aqueous cleavage of the Sn-O bond of Sn(CH3)(OH)2-OSn(OH)2CH3 (a cluster model of a tin-oxo resist) by HF2⁻, 3 added explicit waters, c(etchant) = 1 mol/L, via initial addition of the new group to the metal by ωB97M-V/SMD//B3LYP-D4 (remark: this method missed its lab check; the metal has fewer neighbors than in many solids, so may react far more easily than its film; the metal may hold too few waters; ωB97M-V's barriers on metals are below measured ones; forms with a further bridge, which can be much lower, were left out) -> gas-phase electronic contribution to the activation free energy at 25 °C 62.0 kJ mol⁻¹, continuum solvation contribution to the Gibbs energy of activation at 25 °C -22.5 kJ mol⁻¹, ZPE correction to the activation free energy at 25 °C -6.3 kJ mol⁻¹, ΔH_therm contribution to ΔG‡(25 °C) 0.8 kJ mol⁻¹, −TΔ‡S (25 °C) -3.0 kJ mol⁻¹
self-trapped holes (a peroxide at charge +2) in amorphous In-Ga oxide (In:Ga = 3:1), on atoms within a few Å of an O site at the top of the valence band, originally bonded to In at 2.01 Å, In at 2.09 Å, In at 2.11 Å by DD-PBE0 (remark: a learned potential made the glass; not checked against measurements, and a related check on crystals missed; a single hole may be bound too weakly; one site in one model) -> effective U of the defect -0.75 eV
monoclinic HfO2 (P2_1/c), Mo dopant on a Hf site, spin magnetic moments of 1 and 2 μB in charge states +1 and 0, respectively by HISS (remark: such values missed their lab check) -> Franck–Condon relaxation energy in charge state +1 after a vertical transition from charge state 0 1.06 eV, Huang-Rhys parameter for charge state +1, from the relaxed geometry of charge state 0 20, energy of the effective phonon mode at charge +1, 1D configuration coordinate for the +1/0 transition 46 meV, Franck–Condon relaxation energy in charge state 0 after a vertical transition from charge state +1 1.14 eV, Huang-Rhys parameter for charge state 0, from the relaxed geometry of charge state +1 22, energy of the effective phonon mode at charge 0, 1D configuration coordinate for the +1/0 transition 45 meV
gas-phase dissociative ionization e⁻ + MoOCl(NEt2) → MoCl(NEt2)⁺ (rearranged) + O + 2 e⁻ by B2GP-PLYP-D3(BJ)//ωB97X-D3(BJ) (remark: not checked against measurements; a ground state's spin is unsure) -> thermochemical threshold at 0 K 13.37 eV